Simulation summary

According to PBE, cubic CsPdIn (F-43m, No. 216) (at 1.5 gigapascals) has a density of states within about 0.2 eV of the Fermi level of 0.426 states/eV per atom and a mean Fermi velocity of 3.551 10⁵ m/s.
At the PBE+D3 level, orthorhombic AuCuSn2 (Pmma, No. 51) (remark: doubtful: it includes the strain energy of another functional's geometry) shows a formation energy of -0.06 eV/atom.
At the PBEsol level, matlockite-type lanthanum oxide iodide (remark: doubtful: it relaxed to a cell whose proportions differ from the given one's by over 8%) shows a shear modulus (Hill average) of 19.82 GPa, a Young's modulus (Hill average) of 47.59 GPa, an elastic constant C11 of 106.2 GPa, an elastic constant C12 of 24.53 GPa and an elastic constant C13 of 12.45 GPa.
According to r²SCAN+D3(BJ), 2H-copper(I) gallium oxide (ε_biax = +2% in the (0001) plane) has an electron effective mass of 0.49 m_e.
According to PBE, tetragonal PbAl2TiO6 (I-42m, No. 121) (at 10 gigapascals) has a lattice constant a of 5.176 Å, a lattice constant c of 7.370 Å, a density of 6.814 g/cm³, a mean distance to the nearest neighbour of 1.961 Å, a shortest distance from O to its first shell of neighbours of 1.842 Å and a longest distance from O to its first shell of neighbours of 1.991 Å.
According to PBE, tetragonal Mg14CuCoO16 (P4/mmm, No. 123) (remark: doubtful: a reported test of magnetic order or of stability may not show what is said of it) has a magnetic moment of 0.09 μB/atom.
At the PBE level, Rb4SnO4 (P-1) (+2% uniaxial strain along [100]) shows an electron effective mass of 0.40 m_e.
According to PBEsol, Li2TaVO6 (R-3) has a density of 5.809 g/cm³, a mean distance to the nearest neighbour of 1.898 Å, a lattice constant a of 5.020 Å, a lattice constant c of 13.43 Å and a mean distance from the V site to its 6 nearest neighbours of 1.865 Å.
At the PBE level, CuPt-ordered GaP0.5As0.5 shows a calculated band gap of 0.70 eV. Measurements on GaP0.5As0.5 (alloy, F-43m) find a band gap of 2.05 eV.
According to PBEsol, tetragonal La2AlNiO6 (P4/mmm, No. 123) (biaxially strained by +1% in the (001) plane, cell otherwise fixed) has a magnetic moment of 0.02 μB/atom.
At the PBEsol level, tetragonal Ba2RuTaO6 (P4/mmm, No. 123) shows a volume of 13.2 Å³/atom.
According to MACE-MPA-0 (machine-learned potential), cubic Sr2TiNbO6 (Fm-3m, No. 225) has a volume of 13.0 Å³/atom.